| crystal | space group | theory | effective Bohr radius of the Mott-Wannier exciton [Å] | Wannier-Mott exciton binding energy [eV] |
|---|---|---|---|---|
| chalcopyrite lithium indium telluride | #122 | the Wannier-Mott model (on r2SCAN's masses and permittivity) | 21.8 | 0.052 |
| tetragonal Na3SbS4 | P-421c | the Wannier-Mott model (on r2SCAN's masses and permittivity) | 5.9 | 0.277 |
| Li4CdAs2 | #160 | the Wannier-Mott model (on r2SCAN's masses and permittivity) | 62.1 | 0.012 |
| CuHgTeI | #160 | the Wannier-Mott model (on r2SCAN's masses and permittivity) | 105.7 | 0.007 |
| thallium dilead pentabromide | #140 | the Wannier-Mott model (on r2SCAN's masses and permittivity) | 7.4 | 0.183 |
| CuZnGaTe3 | C2221 | the Wannier-Mott model (on r2SCAN's masses and permittivity) | 84.7 | 0.008 |
| Li3BaCd2P3 | #160 | the Wannier-Mott model (on r2SCAN's masses and permittivity) | 61.0 | 0.013 |
| CdI2-type tin diselenide | - | the Wannier-Mott model (on r2SCAN's masses and permittivity) | 12.9 | 0.061 |
| LiSbSe2 | #43 | the Wannier-Mott model (on r2SCAN's masses and permittivity) | 80.3 | 0.006 |
| Na2PtS2 | Cmc21 | the Wannier-Mott model (on r2SCAN's masses and permittivity) | 4.1 | 0.328 |
| CaCd3O4 | #221 | the Wannier-Mott model (on r2SCAN's masses and permittivity) | 19.3 | 0.072 |
| KCuTe | #194 | the Wannier-Mott model (on r2SCAN's masses and permittivity) | 32.6 | 0.036 |
| LiAu3O2 | #72 | the Wannier-Mott model (on r2SCAN's masses and permittivity) | 14.2 | 0.056 |